DFT results

* LuBiC3N6 (No. 146), +1% biaxial strain in the (0001) plane: LAK CBM effective mass 1.18 m_0
* chalcopyrite AgAlS2 (No. 122), +4.5% shear strain between [110] and [001]: vdW-DF2 CBM effective mass 0.21 m_0